Relaxed structures from a DFT study of these cases:
- bis(ethylcyclopentadienyl)ruthenium adsorbed on a full inhibitor layer of (dimethylamino)trimethylsilane (bound by SiMe3(NMe2) + H* → SiC3H9* + C2H7N; 2.5 per nm²) on amorphous Si2N2O with 1.7 NH2, 3.4 OH and 3.4 NH per nm²
- the reaction N-H* + Ru(EtCp)2 → N-Ru(EtCp)* + EtCpH (Ru(EtCp)2 = bis(ethylcyclopentadienyl)ruthenium) at a full inhibitor layer of (dimethylamino)trimethylsilane (bound by SiMe3(NMe2) + H* → SiC3H9* + C2H7N; 2.5 per nm²) on amorphous Si2N2O with 1.7 NH2, 3.4 OH and 3.4 NH per nm²
- the reaction O-H* + Ru(EtCp)2 → O-Ru(EtCp)* + EtCpH (Ru(EtCp)2 = bis(ethylcyclopentadienyl)ruthenium) at a full inhibitor layer of (dimethylamino)trimethylsilane (bound by SiMe3(NMe2) + H* → SiC3H9* + C2H7N; 2.5 per nm²) on amorphous Si2N2O with 1.7 NH2, 3.4 OH and 3.4 NH per nm²
- the reaction O-[C3H9Si]* + Ru(EtCp)2 → O-Ru(EtCp)* + [C3H9Si]EtCp (Ru(EtCp)2 = bis(ethylcyclopentadienyl)ruthenium) at a full inhibitor layer of (dimethylamino)trimethylsilane (bound by SiMe3(NMe2) + H* → SiC3H9* + C2H7N; 2.5 per nm²) on amorphous Si2N2O with 1.7 NH2, 3.4 OH and 3.4 NH per nm²
- bis(ethylcyclopentadienyl)ruthenium adsorbed on a full inhibitor layer of (dimethylamino)trimethylsilane (bound by SiMe3(NMe2) + H* → SiC3H9* + C2H7N; 2.5 per nm²), less one molecule per cell, on amorphous Si2N2O with 1.7 NH2, 3.4 OH and 3.4 NH per nm²
- the reaction O-H* + Ru(EtCp)2 → O-Ru(EtCp)* + EtCpH (Ru(EtCp)2 = bis(ethylcyclopentadienyl)ruthenium) at a full inhibitor layer of (dimethylamino)trimethylsilane (bound by SiMe3(NMe2) + H* → SiC3H9* + C2H7N; 2.5 per nm²), less one molecule per cell, on amorphous Si2N2O with 1.7 NH2, 3.4 OH and 3.4 NH per nm²
- the reaction N-H* + Ru(EtCp)2 → N-Ru(EtCp)* + EtCpH (Ru(EtCp)2 = bis(ethylcyclopentadienyl)ruthenium) at a full inhibitor layer of (dimethylamino)trimethylsilane (bound by SiMe3(NMe2) + H* → SiC3H9* + C2H7N; 2.5 per nm²), less one molecule per cell, on amorphous Si2N2O with 1.7 NH2, 3.4 OH and 3.4 NH per nm²
- the reaction O-[C3H9Si]* + Ru(EtCp)2 → O-Ru(EtCp)* + [C3H9Si]EtCp (Ru(EtCp)2 = bis(ethylcyclopentadienyl)ruthenium) at a full inhibitor layer of (dimethylamino)trimethylsilane (bound by SiMe3(NMe2) + H* → SiC3H9* + C2H7N; 2.5 per nm²), less one molecule per cell, on amorphous Si2N2O with 1.7 NH2, 3.4 OH and 3.4 NH per nm²

They can include metastable forms and reference structures, such as a clean host or a free molecule. Learned potentials proposed many of the starting structures, and made any amorphous part.

A slab (C23H66N38O18RuSi38), relaxed in r2SCAN+rVV10 with the first 43 atoms held:
184
Lattice="10.922 0 0 0.0679 10.7905 0 0 0 32.5" pbc="T T F"
H 0.708 9.594 6
H 10.115 7.177 6.79
N 0.896 10.101 6.853
H 7.609 5.787 6.981
H 4.85 7.588 7.139
H 3.106 3.447 7.18
H 0.412 4.178 7.151
H 6.426 8.573 7.28
H 3.903 5.499 7.486
H 7.761 3.693 7.649
O 9.733 1.228 7.785
H 4.053 0.94 7.923
N 7.094 8.241 7.956
Si 10.594 10.637 7.956
N 2.712 3.195 8.079
Si 4.576 6.609 8.206
Si 7.427 6.565 8.23
Si 10.137 7.73 8.165
N 9.49 9.339 8.226
N 7.232 0.273 8.261
Si 1.631 9.395 8.302
H 3.095 9.39 8.338
N 7.762 3.069 8.437
Si 1.142 3.917 8.402
H 6.286 0.528 8.525
Si 8.35 1.501 8.583
N 0.922 7.84 8.628
Si 3.59 1.934 8.909
Si 7.85 9.495 8.861
N 6.018 6.035 9.082
N 8.939 6.819 9.06
N 0.775 10.541 9.269
N 3.588 7.161 9.469
O 0.424 2.97 9.571
N 1.164 5.246 9.554
Si 1.85 6.815 9.665
O 4.874 2.335 9.835
O 2.588 1.441 10.069
Si 8.107 3.356 10.133
N 8.503 1.684 10.305
N 9.365 4.446 10.44
Si 9.002 6.091 10.548
Si 0.161 4.258 10.594
Si 1.446 0.457 10.609
N 7.66 9.641 10.61
Si 6.167 5.471 10.737
N 6.687 3.831 10.948
Si 7.768 0.523 11.241
Si 3.837 7.188 11.169
O 2.44 10.043 11.242
Si 5.565 2.574 11.291
O 10.345 6.614 11.275
N 2.101 7.263 11.34
N 7.534 6.295 11.412
O 4.802 5.911 11.506
N 0.448 1.05 11.928
N 6.266 1.098 11.928
O 4.405 8.428 12.044
Si 1.79 8.796 12.032
N 0.122 9.122 12.094
O 4.628 3.405 12.318
N 0.43 4.022 12.335
Si 7.968 9.184 12.325
Si 10.426 7.636 12.543
N 8.791 10.717 12.53
Si 10.454 10.63 12.707
Si 0.866 2.433 12.906
N 8.835 7.89 12.986
Si 8.025 6.37 13.065
N 2.499 2.28 13.322
Si 5.968 0.168 13.415
N 6.651 9.302 13.431
Si 3.735 3.405 13.649
Si 3.995 8.997 13.562
Si 10.778 5.078 13.726
N 0.394 6.746 13.682
N 2.319 8.715 13.663
N 4.357 10.685 13.694
N 9.031 5.152 13.815
Si 3.315 1.14 14.348
O 0.063 2.161 14.343
O 3.262 4.827 14.263
N 6.907 6.418 14.328
O 10.659 10.524 14.353
O 6.682 1.028 14.607
Si 1.388 7.718 14.713
Si 6.389 8.03 14.694
N 4.451 2.4 14.848
N 4.714 8.116 14.797
O 6.915 3.733 14.991
Si 7.81 5.094 15.134
N 0.657 4.588 15.17
H 4.136 7.393 15.216
Si 0.415 0.861 15.266
Si 6.091 2.367 15.343
N 2.099 0.578 15.388
H 10.828 9.205 15.355
Si 2.252 5.076 15.549
H 0.322 3.747 15.611
N 2.333 6.766 15.772
O 0.498 8.567 15.796
H 2.389 10.566 15.964
O 7.06 8.38 16.129
H 5.319 5.21 16.308
H 4.911 10.771 16.272
H 9.084 6.222 16.373
H 8.155 0.185 16.552
N 8.444 5.479 16.673
H 2.151 7.045 16.729
O 10.745 0.878 16.769
N 6.3 2.215 17.021
O 2.682 4.382 16.952
H 4.738 6.72 16.997
H 4.253 9.376 17.109
C 5.102 5.722 17.248
C 5.01 10.161 17.166
H 7.255 2.4 17.294
H 6.03 1.331 17.42
H 10.402 7.769 17.404
Si 6.657 9.332 17.402
C 8.115 10.459 17.506
H 9.014 9.854 17.639
H 6.039 5.862 17.777
H 2.85 0.974 17.862
H 0.563 5.371 18.006
H 4.776 10.764 18.046
H 1.16 3.321 18.114
H 6.74 4.037 18.217
Si 3.738 4.858 18.158
H 2.29 10.134 18.161
H 8.015 0.41 18.301
Si 0.42 1.028 18.319
C 10.295 7.234 18.336
C 2.154 0.392 18.461
H 10.369 3.314 18.54
H 4.573 2.579 18.635
C 0.406 2.823 18.723
Ru 8.806 5.714 18.687
C 10.882 5.978 18.663
H 2.624 7.03 18.88
H 5.334 8.01 19.013
C 6.352 8.402 18.99
C 7.389 4.102 19.073
H 7.048 7.577 19.138
C 4.099 3.372 19.209
C 3.015 6.119 19.342
H 8.72 2.349 19.37
H 2.473 0.45 19.506
C 9.514 7.622 19.47
H 8.911 8.512 19.54
H 10.671 9.777 19.49
C 10.46 0.056 19.645
H 7.006 2.07 19.609
H 3.163 3 19.634
H 9.402 0.247 19.803
C 7.806 2.812 19.752
H 0.673 2.967 19.773
H 6.459 9.092 19.835
H 4.762 3.643 20.034
C 10.51 5.637 20.015
H 2.235 5.71 19.984
H 6.471 5.874 20.028
H 3.842 6.424 19.994
C 7.188 5.062 20.093
C 9.725 6.696 20.533
H 0.067 0.314 20.569
H 10.818 4.764 20.567
C 7.903 3.165 21.206
H 7.572 0.401 21.314
C 7.507 4.44 21.379
H 7.232 7.309 21.742
H 8.248 8.745 21.809
H 9.418 1.937 22.035
C 9.352 6.886 21.965
C 8.372 2.202 22.24
C 8.117 7.739 22.212
C 7.544 0.914 22.278
H 7.413 4.932 22.338
H 9.262 5.912 22.447
H 10.217 7.37 22.44
H 6.499 1.133 22.506
H 7.925 0.225 23.033
H 8.358 2.683 23.222
H 7.924 7.837 23.282

A slab (C16H56N38O18RuSi38), relaxed in r2SCAN+rVV10 with the first 43 atoms held:
167
Lattice="10.922 0 0 0.0679 10.7905 0 0 0 32.5" pbc="T T F"
H 0.708 9.594 6
H 10.115 7.177 6.79
N 0.896 10.101 6.853
H 7.609 5.787 6.981
H 4.85 7.588 7.139
H 3.106 3.447 7.18
H 0.412 4.178 7.151
H 6.426 8.573 7.28
H 3.903 5.499 7.486
H 7.761 3.693 7.649
O 9.733 1.228 7.785
H 4.053 0.94 7.923
N 7.094 8.241 7.956
Si 10.594 10.637 7.956
N 2.712 3.195 8.079
Si 4.576 6.609 8.206
Si 7.427 6.565 8.23
Si 10.137 7.73 8.165
N 9.49 9.339 8.226
N 7.232 0.273 8.261
Si 1.631 9.395 8.302
H 3.095 9.39 8.338
N 7.762 3.069 8.437
Si 1.142 3.917 8.402
H 6.286 0.528 8.525
Si 8.35 1.501 8.583
N 0.922 7.84 8.628
Si 3.59 1.934 8.909
Si 7.85 9.495 8.861
N 6.018 6.035 9.082
N 8.939 6.819 9.06
N 0.775 10.541 9.269
N 3.588 7.161 9.469
O 0.424 2.97 9.571
N 1.164 5.246 9.554
Si 1.85 6.815 9.665
O 4.874 2.335 9.835
O 2.588 1.441 10.069
Si 8.107 3.356 10.133
N 8.503 1.684 10.305
N 9.365 4.446 10.44
Si 9.002 6.091 10.548
Si 0.161 4.258 10.594
Si 1.449 0.454 10.605
N 7.651 9.65 10.615
Si 6.168 5.473 10.739
N 6.687 3.831 10.952
Si 7.762 0.532 11.248
Si 3.836 7.188 11.174
O 2.448 10.046 11.243
Si 5.565 2.569 11.29
O 10.348 6.606 11.275
N 2.101 7.263 11.343
N 7.531 6.311 11.409
O 4.805 5.915 11.51
N 0.441 1.05 11.909
N 6.261 1.099 11.953
Si 1.793 8.8 12.032
N 0.124 9.123 12.05
O 4.385 8.429 12.063
O 4.592 3.38 12.286
N 0.45 4.02 12.327
Si 7.96 9.202 12.332
Si 10.434 7.645 12.528
N 8.79 10.729 12.534
Si 10.456 10.621 12.683
Si 0.856 2.422 12.895
N 8.849 7.919 12.974
Si 8.042 6.414 13.051
Si 5.94 0.165 13.44
N 2.473 2.265 13.354
N 6.648 9.303 13.454
Si 3.731 3.384 13.632
Si 3.971 8.99 13.584
N 9.051 5.149 13.723
Si 10.809 5.088 13.706
N 0.385 6.762 13.689
N 2.289 8.733 13.679
N 4.325 10.678 13.728
O 3.288 4.844 14.172
O 0.016 2.152 14.318
O 10.697 10.479 14.314
Si 3.281 1.136 14.401
N 6.967 6.455 14.361
O 6.649 0.993 14.659
O 6.798 3.74 14.701
Si 1.362 7.735 14.737
Si 6.382 8.048 14.73
N 4.704 8.086 14.795
N 4.436 2.39 14.851
Si 7.806 5.004 14.974
N 0.715 4.582 15.159
Si 0.345 0.847 15.253
Si 6.095 2.392 15.303
H 4.119 7.397 15.261
H 0.516 3.625 15.418
N 2.042 0.64 15.477
Si 2.335 5.097 15.493
H 10.721 9.093 15.509
N 2.354 6.778 15.754
O 0.478 8.512 15.88
H 2.328 10.665 16.104
H 4.871 0.219 16.232
O 6.925 8.453 16.219
H 9.527 4.852 16.35
N 8.523 4.957 16.503
O 10.539 0.865 16.698
H 2.173 7.018 16.722
O 2.971 4.415 16.816
H 5.924 4.77 16.818
H 3.996 9.665 16.871
N 6.431 2.442 16.968
H 5.476 6.471 17.12
C 4.819 10.35 17.083
H 7.281 2.935 17.221
H 8.091 0.171 17.272
H 6.324 1.611 17.524
C 5.541 5.474 17.549
Si 6.323 9.323 17.487
H 2.007 2.537 17.665
H 0.514 3.423 17.933
H 4.483 0.159 17.959
Si 3.904 4.763 18.138
C 7.735 10.349 18.069
H 0.107 5.744 18.174
Si 0.17 1.026 18.265
C 1.131 2.6 18.305
Ru 8.238 5.702 18.307
H 0.833 9.415 18.278
H 8.525 9.693 18.435
H 2.29 10.404 18.351
H 4.149 2.331 18.549
H 6.202 5.489 18.458
H 9.768 8.073 18.637
H 4.647 7.979 18.725
C 1.263 10.321 18.711
H 2.67 6.89 18.77
H 7.372 0.205 18.897
C 10.22 5.895 18.875
C 5.654 8.34 18.929
C 4.259 3.233 19.15
C 9.542 7.137 19.126
H 8.934 1.857 19.239
C 2.97 5.951 19.241
H 6.267 7.501 19.246
H 1.455 2.857 19.315
H 5.291 3.263 19.506
C 9.761 1.221 19.56
H 2.065 5.466 19.616
H 9.84 3.852 19.734
C 9.58 4.897 19.685
H 5.576 9.042 19.768
H 1.306 10.194 19.796
H 9.353 0.281 19.924
H 3.598 3.16 20.015
H 3.581 6.215 20.108
C 8.544 6.911 20.126
H 10.252 1.711 20.407
C 8.539 5.528 20.46
H 7.883 7.663 20.526
H 5.762 5.505 20.749
H 7.569 3.788 21.169
C 7.687 4.833 21.474
C 6.321 5.472 21.686
H 6.41 6.496 22.054
H 8.228 4.809 22.429
H 5.734 4.907 22.411

A slab (C20H58N38O18RuSi37), relaxed in r2SCAN+rVV10 with the first 43 atoms held:
172
Lattice="10.922 0 0 0.0679 10.7905 0 0 0 30" pbc="T T F"
H 0.708 9.594 6
H 10.115 7.177 6.79
N 0.896 10.101 6.853
H 7.609 5.787 6.981
H 4.85 7.588 7.139
H 3.106 3.447 7.18
H 0.412 4.178 7.151
H 6.426 8.573 7.28
H 3.903 5.499 7.486
H 7.761 3.693 7.649
O 9.733 1.228 7.785
H 4.053 0.94 7.923
N 7.094 8.241 7.956
Si 10.594 10.637 7.956
N 2.712 3.195 8.079
Si 4.576 6.609 8.206
Si 7.427 6.565 8.23
Si 10.137 7.73 8.165
N 9.49 9.339 8.226
N 7.232 0.273 8.261
Si 1.631 9.395 8.302
H 3.095 9.39 8.338
N 7.762 3.069 8.437
Si 1.142 3.917 8.402
H 6.286 0.528 8.525
Si 8.35 1.501 8.583
N 0.922 7.84 8.628
Si 3.59 1.934 8.909
Si 7.85 9.495 8.861
N 6.018 6.035 9.082
N 8.939 6.819 9.06
N 0.775 10.541 9.269
N 3.588 7.161 9.469
O 0.424 2.97 9.571
N 1.164 5.246 9.554
Si 1.85 6.815 9.665
O 4.874 2.335 9.835
O 2.588 1.441 10.069
Si 8.107 3.356 10.133
N 8.503 1.684 10.305
N 9.365 4.446 10.44
Si 9.002 6.091 10.548
Si 0.161 4.258 10.594
Si 1.462 0.437 10.608
N 7.651 9.66 10.607
Si 6.164 5.466 10.73
N 6.685 3.829 10.955
Si 3.833 7.17 11.185
Si 7.763 0.54 11.257
Si 5.555 2.577 11.298
O 10.342 6.606 11.282
N 2.103 7.252 11.347
O 2.458 10.031 11.265
N 7.521 6.313 11.393
O 4.795 5.886 11.497
N 0.443 1.039 11.891
N 6.263 1.115 11.972
O 4.39 8.361 12.141
Si 1.815 8.779 12.065
N 0.144 9.108 12.07
O 4.587 3.386 12.306
N 0.434 4.012 12.319
Si 7.964 9.204 12.305
Si 10.43 7.639 12.542
N 8.802 10.723 12.529
Si 10.47 10.612 12.68
Si 0.854 2.412 12.876
Si 8.01 6.413 13.037
N 8.832 7.914 12.966
N 2.469 2.226 13.345
Si 5.924 0.165 13.441
N 6.631 9.317 13.389
Si 3.706 3.357 13.644
N 8.99 5.142 13.721
Si 10.744 5.068 13.686
N 0.366 6.737 13.693
N 2.319 8.665 13.718
Si 3.997 8.955 13.663
N 4.319 10.656 13.752
O 3.202 4.777 14.234
O 10.924 2.135 14.27
N 6.913 6.45 14.335
O 10.726 10.459 14.306
Si 3.27 1.111 14.418
O 6.64 0.944 14.704
Si 6.471 8.102 14.7
O 6.8 3.695 14.845
Si 1.371 7.668 14.764
N 4.428 2.368 14.851
Si 7.746 5.019 14.976
N 4.794 8.179 14.952
N 0.573 4.562 15.14
Si 0.349 0.861 15.228
Si 6.063 2.328 15.361
H 4.28 7.41 15.376
N 2.037 0.631 15.502
H 0.257 3.695 15.545
Si 2.183 5.001 15.517
H 10.783 9.093 15.493
N 2.326 6.68 15.798
O 0.495 8.478 15.89
H 7.705 9.501 15.882
O 7.409 8.587 15.957
H 2.303 10.662 16.146
O 10.46 0.953 16.601
H 5.225 5.039 16.554
N 8.294 5.089 16.575
H 9.076 5.685 16.8
H 2.077 6.923 16.752
O 2.563 4.178 16.857
N 6.383 2.196 17.037
H 8.325 4.22 17.087
H 6.087 1.331 17.47
H 6.08 2.964 17.619
C 5.07 5.27 17.611
H 5.059 6.358 17.713
H 6.114 9.784 17.669
H 3.988 8.195 17.925
Si 3.47 4.504 18.201
H 5.96 4.941 18.15
Si 10.487 0.966 18.252
H 0.514 3.246 18.271
H 8.064 0.799 18.365
H 3.967 2.083 18.418
H 1.035 9.742 18.437
H 8.845 9.974 18.431
C 5.44 9.783 18.513
H 1.972 0.401 18.563
H 9.702 3.292 18.614
C 4.322 8.91 18.663
C 8.881 0.212 18.789
C 10.627 2.741 18.805
H 2.288 6.626 18.826
C 1.081 10.755 18.849
H 7.604 6.638 18.947
C 3.688 2.888 19.102
C 2.538 5.681 19.315
H 2.751 2.598 19.584
H 1.607 5.232 19.666
C 5.524 10.584 19.696
H 8.765 0.199 19.875
H 6.198 0.553 19.899
H 10.832 2.813 19.877
H 4.453 2.95 19.882
C 7.271 6.934 19.932
C 3.727 9.162 19.936
H 1.076 10.671 19.939
H 3.144 5.942 20.188
Ru 5.778 8.497 20.248
H 5.53 5.576 20.321
H 2.862 8.657 20.337
H 8.683 8.581 20.466
C 4.46 10.212 20.58
C 6.166 6.383 20.65
C 7.836 7.97 20.737
H 3.482 0.986 21.678
C 4.067 0.08 21.884
C 6.05 7.083 21.888
H 7.456 0.022 21.997
C 7.083 8.072 21.952
H 4.997 0.422 22.349
H 2.387 9.711 22.446
H 9.076 10.058 22.36
H 5.315 6.894 22.658
C 8.079 10.261 22.758
C 3.363 9.984 22.851
H 3.91 9.059 23.045
C 7.356 8.97 23.119
H 8.129 0.111 23.633
H 6.407 9.2 23.612
H 3.196 10.494 23.801
H 7.953 8.417 23.856

A slab (C20H58N38O18RuSi37), relaxed in r2SCAN+rVV10 with the first 43 atoms held:
172
Lattice="10.922 0 0 0.0679 10.7905 0 0 0 30" pbc="T T F"
H 0.708 9.594 6
H 10.115 7.177 6.79
N 0.896 10.101 6.853
H 7.609 5.787 6.981
H 4.85 7.588 7.139
H 3.106 3.447 7.18
H 0.412 4.178 7.151
H 6.426 8.573 7.281
H 3.903 5.499 7.486
H 7.761 3.693 7.649
O 9.733 1.228 7.785
H 4.053 0.94 7.923
N 7.094 8.241 7.956
Si 10.594 10.637 7.956
N 2.712 3.195 8.079
Si 4.576 6.609 8.206
Si 7.427 6.565 8.23
Si 10.137 7.73 8.165
N 9.49 9.339 8.226
N 7.232 0.273 8.261
Si 1.631 9.395 8.302
H 3.095 9.39 8.338
N 7.762 3.069 8.437
Si 1.142 3.917 8.402
H 6.286 0.528 8.525
Si 8.35 1.501 8.583
N 0.922 7.84 8.628
Si 3.59 1.934 8.909
Si 7.85 9.495 8.861
N 6.018 6.035 9.082
N 8.939 6.819 9.06
N 0.775 10.541 9.269
N 3.588 7.161 9.469
O 0.424 2.97 9.571
N 1.164 5.246 9.554
Si 1.85 6.815 9.665
O 4.874 2.335 9.835
O 2.588 1.441 10.069
Si 8.107 3.356 10.133
N 8.503 1.684 10.305
N 9.365 4.446 10.44
Si 9.002 6.091 10.548
Si 0.161 4.258 10.594
Si 1.46 0.438 10.609
N 7.651 9.66 10.607
Si 6.164 5.467 10.73
N 6.686 3.829 10.954
Si 3.833 7.169 11.184
Si 7.764 0.54 11.257
Si 5.557 2.576 11.296
O 10.34 6.606 11.286
N 2.102 7.252 11.347
O 2.456 10.031 11.263
N 7.522 6.312 11.394
O 4.796 5.888 11.498
N 0.443 1.038 11.894
N 6.265 1.116 11.973
O 4.391 8.364 12.134
Si 1.812 8.78 12.063
N 0.141 9.109 12.075
O 4.589 3.386 12.302
N 0.432 4.015 12.319
Si 7.964 9.203 12.306
Si 10.43 7.639 12.546
N 8.8 10.723 12.53
Si 10.468 10.613 12.685
Si 0.854 2.415 12.874
Si 8.012 6.411 13.038
N 8.832 7.914 12.969
N 2.47 2.229 13.34
Si 5.926 0.166 13.441
N 6.631 9.317 13.39
Si 3.709 3.357 13.639
N 8.989 5.143 13.731
Si 10.744 5.069 13.693
N 0.365 6.739 13.699
N 2.317 8.67 13.714
Si 3.994 8.958 13.654
N 4.32 10.657 13.746
O 3.21 4.78 14.222
O 10.924 2.139 14.269
N 6.908 6.45 14.33
O 10.714 10.462 14.315
Si 3.271 1.112 14.41
O 6.637 0.94 14.71
Si 6.464 8.1 14.695
N 4.428 2.366 14.847
O 6.796 3.69 14.83
Si 1.376 7.671 14.765
N 4.787 8.175 14.939
Si 7.73 5.02 14.977
N 0.586 4.563 15.141
Si 0.348 0.864 15.227
Si 6.062 2.328 15.361
H 4.266 7.406 15.356
N 2.036 0.625 15.489
H 0.273 3.693 15.543
Si 2.199 5.002 15.511
H 10.788 9.09 15.514
N 2.344 6.681 15.783
O 0.514 8.483 15.901
O 7.386 8.571 15.969
H 7.587 9.514 15.964
H 2.298 10.638 16.11
O 10.479 0.972 16.616
N 8.231 5.099 16.589
H 5.126 5.35 16.662
H 2.168 6.95 16.744
O 2.602 4.169 16.839
H 8.945 5.757 16.863
N 6.394 2.209 17.035
H 8.299 4.227 17.093
H 6.156 1.332 17.481
H 5.144 8.528 17.512
H 6.076 2.969 17.619
C 5 5.369 17.749
H 0.717 3.469 18.029
H 5.048 6.41 18.078
Si 10.694 1.174 18.242
Si 3.399 4.548 18.239
H 5.881 4.889 18.177
H 2.188 0.554 18.387
H 9.916 3.504 18.414
H 8.738 7.964 18.355
C 5.069 9.061 18.447
H 1.194 9.934 18.434
H 6.951 10.255 18.449
H 4.113 2.187 18.603
C 10.859 2.989 18.618
H 8.304 1.154 18.748
H 1.847 6.476 18.707
H 10.464 8.067 18.733
C 1.244 0.175 18.782
H 9.037 10.302 18.827
H 9.615 6.537 18.918
C 6.022 10.005 18.934
C 9.517 7.619 19.041
C 9.161 0.557 19.069
C 3.662 2.978 19.206
C 2.337 5.686 19.283
H 3.121 8.38 19.319
H 7.258 6.018 19.372
C 4.005 8.993 19.395
H 2.717 2.597 19.597
H 0.163 3.14 19.678
H 1.544 5.13 19.786
H 1.332 0.147 19.871
H 2.947 6.177 20.045
H 4.318 3.167 20.061
H 9.246 0.642 20.155
C 5.552 10.539 20.181
C 7.013 6.524 20.293
H 6.145 1.751 20.438
Ru 5.859 8.385 20.38
C 9.184 7.963 20.489
C 4.297 9.904 20.455
H 9.284 9.038 20.658
H 5.051 5.613 20.885
C 7.818 7.527 20.917
C 6.151 0.81 21.003
H 7.204 0.55 21.13
C 5.841 6.321 21.085
H 9.92 7.486 21.149
H 3.676 10.081 21.32
C 7.124 7.953 22.095
C 5.91 7.207 22.205
H 4.473 1.379 22.256
C 5.504 1.033 22.361
H 7.474 8.703 22.789
H 5.489 0.107 22.941
H 6.05 1.785 22.933
H 5.179 7.292 22.994

A slab (C20H58N38O18RuSi37), relaxed in r2SCAN+rVV10 with the first 43 atoms held:
172
Lattice="10.922 0 0 0.0679 10.7905 0 0 0 30" pbc="T T F"
H 0.708 9.594 6
H 10.115 7.177 6.79
N 0.896 10.101 6.853
H 7.609 5.787 6.981
H 4.85 7.588 7.139
H 3.106 3.447 7.18
H 0.412 4.178 7.151
H 6.426 8.573 7.28
H 3.903 5.499 7.486
H 7.761 3.693 7.649
O 9.733 1.228 7.785
H 4.053 0.94 7.923
N 7.094 8.241 7.956
Si 10.594 10.637 7.956
N 2.712 3.195 8.079
Si 4.576 6.609 8.206
Si 7.427 6.565 8.23
Si 10.137 7.73 8.165
N 9.49 9.339 8.226
N 7.232 0.273 8.261
Si 1.631 9.395 8.302
H 3.095 9.39 8.338
N 7.762 3.069 8.437
Si 1.142 3.917 8.402
H 6.286 0.528 8.525
Si 8.35 1.501 8.583
N 0.922 7.84 8.628
Si 3.59 1.934 8.909
Si 7.85 9.495 8.861
N 6.018 6.035 9.082
N 8.939 6.819 9.06
N 0.775 10.541 9.269
N 3.588 7.161 9.469
O 0.424 2.97 9.571
N 1.164 5.246 9.554
Si 1.85 6.815 9.665
O 4.874 2.335 9.835
O 2.588 1.441 10.069
Si 8.107 3.356 10.133
N 8.503 1.684 10.305
N 9.365 4.446 10.44
Si 9.002 6.091 10.548
Si 0.161 4.258 10.594
Si 1.461 0.436 10.609
N 7.653 9.661 10.608
Si 6.163 5.466 10.728
N 6.685 3.829 10.954
Si 3.833 7.17 11.185
Si 7.766 0.541 11.26
Si 5.556 2.577 11.299
O 10.34 6.61 11.282
N 2.102 7.252 11.347
O 2.455 10.029 11.267
N 7.52 6.313 11.389
O 4.795 5.887 11.496
N 0.445 1.038 11.893
N 6.266 1.117 11.976
O 4.389 8.36 12.143
Si 1.813 8.778 12.069
N 0.142 9.109 12.085
O 4.591 3.392 12.307
N 0.436 4.015 12.316
Si 7.965 9.202 12.307
Si 10.427 7.638 12.547
N 8.802 10.722 12.534
Si 10.471 10.617 12.69
Si 0.861 2.416 12.869
Si 8.006 6.406 13.032
N 8.828 7.909 12.969
N 2.476 2.229 13.341
Si 5.925 0.164 13.444
N 6.631 9.315 13.392
Si 3.71 3.362 13.646
N 8.985 5.138 13.72
Si 10.739 5.066 13.686
N 0.364 6.733 13.694
N 2.318 8.662 13.721
Si 3.994 8.955 13.664
N 4.319 10.656 13.749
O 3.201 4.779 14.239
O 10.929 2.146 14.26
N 6.897 6.439 14.32
O 10.725 10.476 14.321
Si 3.277 1.115 14.414
O 6.636 0.935 14.715
Si 6.465 8.092 14.692
N 4.437 2.37 14.848
Si 1.369 7.666 14.766
O 6.834 3.679 14.878
Si 7.74 5.03 14.983
N 4.791 8.182 14.954
N 0.566 4.561 15.139
Si 0.36 0.885 15.231
Si 6.068 2.321 15.376
H 4.275 7.42 15.388
N 2.045 0.64 15.501
H 0.255 3.694 15.546
Si 2.175 4.998 15.518
H 10.804 9.12 15.458
N 2.317 6.678 15.806
O 0.483 8.485 15.879
H 7.681 9.462 15.943
O 7.414 8.537 15.955
H 2.313 10.689 16.164
O 10.493 1.044 16.606
N 8.261 5.189 16.588
H 5.227 4.987 16.659
O 2.543 4.161 16.85
H 8.927 5.923 16.79
H 2.058 6.916 16.758
N 6.371 2.184 17.052
H 8.495 4.343 17.09
H 6.004 1.362 17.514
H 6.166 2.995 17.618
H 5.958 9.704 17.603
H 7.961 0.226 17.731
C 5.023 5.225 17.706
H 5.007 6.314 17.798
H 3.845 8.129 17.989
H 8.951 9.519 17.97
Si 10.265 0.772 18.214
Si 3.405 4.451 18.226
H 5.885 4.896 18.29
C 8.797 10.535 18.342
H 3.858 2.024 18.385
H 1.008 9.703 18.393
C 5.319 9.728 18.473
H 9.057 2.855 18.742
H 10.807 3.139 18.701
C 4.205 8.866 18.69
H 1.752 0.439 18.759
H 2.224 6.569 18.872
C 0.893 10.668 18.895
C 10.029 2.438 19.019
H 7.407 6.496 18.957
C 3.593 2.814 19.091
C 2.434 5.602 19.336
H 8.407 10.461 19.358
H 2.651 2.53 19.567
H 1.478 5.156 19.622
C 5.446 10.566 19.625
H 6.121 0.546 19.773
H 4.359 2.842 19.871
C 7.136 6.861 19.936
C 3.653 9.163 19.972
H 0.781 10.475 19.966
H 10.059 2.37 20.109
Ru 5.711 8.495 20.241
H 2.993 5.818 20.251
H 8.641 8.465 20.29
H 2.797 8.679 20.416
H 5.376 5.595 20.505
C 7.783 7.917 20.643
C 4.412 10.228 20.556
C 6.056 6.396 20.747
H 3.439 1.016 21.637
C 4.066 0.14 21.847
H 7.51 0.078 21.758
C 6.038 7.172 21.945
C 7.106 8.123 21.889
H 9.141 10.083 21.98
H 5.008 0.532 22.245
H 2.467 9.729 22.549
C 8.201 10.332 22.476
H 5.347 7.053 22.766
C 3.448 10.062 22.893
C 7.488 9.081 22.973
H 4.045 9.173 23.104
H 8.365 0.214 23.303
H 6.587 9.362 23.527
H 8.134 8.56 23.691
H 3.302 10.613 23.824
